two-atom system of uncharged N and V in free space, lowest electronic state found, spin-unrestricted; scalar-relativistic r²SCAN; mean-square total spin ⟨S²⟩ at a distance of 1.4 Å 2.02
two-atom system of uncharged Ge and Sr in free space, lowest electronic state found, spin-unrestricted; scalar-relativistic r²SCAN; mean-square total spin ⟨S²⟩ at a distance of 0.7 Å 6.02; mean-square total spin ⟨S²⟩ at a distance of 0.8 Å 0.00; mean-square total spin ⟨S²⟩ at a distance of 0.9 Å 0.00; mean-square total spin ⟨S²⟩ at a distance of 1 Å 0.00; mean-square total spin ⟨S²⟩ at a distance of 1.1 Å 0.00; mean-square total spin ⟨S²⟩ at a distance of 1.2 Å 0.00
two-atom system of uncharged Rb and Pd in free space, lowest electronic state found, spin-unrestricted; scalar-relativistic r²SCAN; mean-square total spin ⟨S²⟩ at a distance of 0.3 Å 0.75; mean-square total spin ⟨S²⟩ at a distance of 0.35 Å 0.75; mean-square total spin ⟨S²⟩ at a distance of 0.4 Å 1.76; mean-square total spin ⟨S²⟩ at a distance of 0.45 Å 3.75; mean-square total spin ⟨S²⟩ at a distance of 0.5 Å 0.77; mean-square total spin ⟨S²⟩ at a distance of 0.6 Å 0.75
two-atom system of uncharged He and V in free space, lowest electronic state found, spin-unrestricted; scalar-relativistic r²SCAN; mean-square total spin ⟨S²⟩ at a distance of 0.25 Å 0.75; mean-square total spin ⟨S²⟩ at a distance of 0.3 Å 0.75; mean-square total spin ⟨S²⟩ at a distance of 0.35 Å 0.76; mean-square total spin ⟨S²⟩ at a distance of 0.4 Å 0.76; mean-square total spin ⟨S²⟩ at a distance of 0.45 Å 0.76; mean-square total spin ⟨S²⟩ at a distance of 0.5 Å 1.06